According to DD-RSH-CAM, the Cu_Sr defect in cubic SrTiO3 (Pm-3m) (remark: this method missed its lab check on levels) has a full width at half maximum of the emission band at room temperature for electron capture at charge +1 of 0.85 eV.

According to hybrid DFT (HSE06), the W_i defect in AlSb (remark: a lower state may be missing; this method missed its lab check on levels) has a full width at half maximum of the emission band at room temperature for electron capture at charge +1 of 0.21 eV.

At the DD-RSH-CAM level, the Sr_Y defect in cubic Y2O3 (Ia-3) (Wyckoff 8a site, 6-fold coordinated by O, mean neighbour distance 2.28 Å) (remark: a lower state may be missing; this method missed its lab check on levels) shows a full width at half maximum of the emission band at room temperature for electron capture at charge 0 of 0.71 eV.

At the hybrid DFT (HSE06) level, Ge on P's site in zinc-blende InP (F-43m) (remark: not checked against measurements) shows a full width at half maximum of the emission band at room temperature for electron capture at charge 0 of 0.26 eV.

At the hybrid DFT (HSE06) level, Ir on Ti's site in rutile TiO2 (P42/mnm) shows a full width at half maximum of the emission band at room temperature for electron capture at charge +1 of 0.59 eV.

At the hybrid DFT (HSE06) level, the Re_Sc defect in monoclinic ScAl7N8 (Cm) (ordered phase of the alloy) shows a full width at half maximum of the emission band at room temperature for electron capture at charge +2 of 0.61 eV.

According to hybrid DFT (HSE06), Zn on Si's site in 4H-SiC (P63mc) (on the 2b site with 4 C neighbours at a mean 1.89 Å) (remark: a charge may not be stable) has a full width at half maximum of the emission band at room temperature for electron capture at charge -1 of 0.40 eV.

At the hybrid DFT (HSE06) level, the Fe_i defect in MgO (remark: a lower state may be missing; this method missed its lab check on levels) shows a free-to-bound emission linewidth at room temperature (hole capture in charge state +1) of 0.79 eV.

At the hybrid DFT (HSE06) level, the Gd_In defect in monoclinic InAl7N8 (Cm) (ordered phase of the alloy) shows a full width at half maximum of the emission band at room temperature for electron capture at charge +1 of 0.57 eV.

At the DD-RSH-CAM level, interstitial Mn in wurtzite ZnO (P63mc) (remark: a lower state may be missing; this method missed its lab check on levels) shows a full width at half maximum of the emission band at room temperature for electron capture at charge +3 of 0.86 eV.

According to hybrid DFT (HSE06), W on Zr's site in monoclinic ZrO2 (P21/c) has a free-to-bound emission linewidth at room temperature (hole capture in charge state +1) of 0.66 eV.

According to DD-RSH-CAM, interstitial Ru in ferroelectric LiNbO3 (R3c) (remark: a lower state may be missing; the guest may have taken a host atom's site; this method missed its lab check on levels) has a free-to-bound emission linewidth at room temperature (hole capture in charge state +3) of 0.70 eV.

At the DD-RSH-CAM level, the Gd_Zr defect in zircon-type ZrSiO4 (remark: a lower state may be missing; a charge may not be stable; this method missed its lab check on levels) shows a full width at half maximum of the emission band at room temperature for electron capture at charge 0 of 0.84 eV.

At the DD-RSH-CAM level, the Sc_Nb defect in zeta-Nb2O5 shows a full width at half maximum of the emission band at room temperature for electron capture at charge -1 of 0.82 eV.

According to hybrid DFT (HSE06), the Sn_Mg defect in tetragonal MgF2 (remark: a charge may not be stable) has a full width at half maximum of the emission band at room temperature for electron capture at charge +1 of 0.96 eV.

According to hybrid DFT (HSE06), the Li_i defect in wurtzite BeO (remark: a lower state may be missing; this method missed its lab check on levels) has a free-to-bound emission linewidth at room temperature (hole capture in charge state 0) of 1.26 eV.

At the DD-RSH-CAM level, P on N's site in GaAl7N8 (Cm) (an ordered alloy, on the 2a site with 3 Al + 1 Ga neighbours at a mean 1.91 Å) shows a full width at half maximum of the emission band at room temperature for electron capture at charge +1 of 0.55 eV.

At the DD-RSH-CAM level, Gd on Al's site in wurtzite AlN (P63mc) shows a full width at half maximum of the emission band at room temperature for electron capture at charge +1 of 0.61 eV.

According to hybrid DFT (HSE06), interstitial Mo in YAG (Y3Al5O12) (Ia-3d) (remark: a lower state may be missing; this method missed its lab check on levels) has a full width at half maximum of the emission band at room temperature for electron capture at charge +4 of 0.76 eV.

At the hybrid DFT (HSE06) level, Ca on Ga's site in beta-Ga2O3 (C2/m) (on the 4i site with 6 O neighbours at a mean 2.00 Å) (remark: a lower state may be missing; not checked against measurements) shows a full width at half maximum of the emission band at room temperature for electron capture at charge 0 of 0.70 eV.

According to hybrid DFT (HSE06), Ta on Zn's site in ZnTe (F-43m) has a free-to-bound emission linewidth at room temperature (hole capture in charge state 0) of 0.27 eV.

According to DD-RSH-CAM, the Ru_Ta defect in LiNbO3-type LiTaO3 has a free-to-bound emission linewidth at room temperature (hole capture in charge state -1) of 0.71 eV.

According to hybrid DFT (HSE06), the Ag_i defect in h-BN (P6_3/mmc) (remark: a lower state may be missing; a charge may not be stable; this method missed its lab check on levels) has a free-to-bound emission linewidth at room temperature (hole capture in charge state 0) of 0.64 eV.

At the hybrid DFT (HSE06) level, the La_Ga defect in rhombohedral ZnInGaO4 (R3m) shows a full width at half maximum of the emission band at room temperature for electron capture at charge +1 of 0.72 eV.

According to hybrid DFT (HSE06), the Ni_Ge defect in tetragonal GeSi3 (P-4m2) (ordered phase of the alloy) (remark: this method missed its lab check on levels) has a free-to-bound emission linewidth at room temperature (hole capture in charge state -1) of 0.22 eV.

At the hybrid DFT (HSE06) level, the Nb_Hf defect in tetragonal HfO2 (P4_2/nmc) (remark: this method missed its lab check on levels) shows a free-to-bound emission linewidth at room temperature (hole capture in charge state 0) of 0.71 eV.

According to hybrid DFT (HSE06), the Ag_W defect in 2H-WSe2 (remark: a lower state may be missing) has a full width at half maximum of the emission band at room temperature for electron capture at charge 0 of 0.18 eV.

At the DD-RSH-CAM level, the In_Ge defect in cristobalite-like GeSe2 (I-42d) (remark: a lower state may be missing; a charge may not be stable; this method missed its lab check on levels) shows a full width at half maximum of the emission band at room temperature for electron capture at charge 0 of 0.31 eV.

At the hybrid DFT (HSE06) level, C on N's site in YAl3N4 (Cm) (an ordered alloy, on the 2a site with 2 Al + 2 Y neighbours at a mean 1.99 Å) (remark: not checked against measurements) shows a free-to-bound emission linewidth at room temperature (hole capture in charge state -1) of 0.50 eV.

According to hybrid DFT (HSE06), the Ni_Al defect in AlAs (remark: this method missed its lab check on levels) has a full width at half maximum of the emission band at room temperature for electron capture at charge 0 of 0.26 eV.

According to DD-RSH-CAM, the Ru_Al defect in sapphire (Al2O3) has a free-to-bound emission linewidth at room temperature (hole capture in charge state -1) of 0.79 eV.

At the hybrid DFT (HSE06) level, the Mg_Si defect in beta-Si3N4 (P6_3/m) shows a full width at half maximum of the emission band at room temperature for electron capture at charge -1 of 0.70 eV.